Q: What does LDA give for B20 PtAl (P213) (+0.5% uniaxial strain along [110])?
A: The DOS within ~0.2 eV of EF is 0.209 states/eV per atom.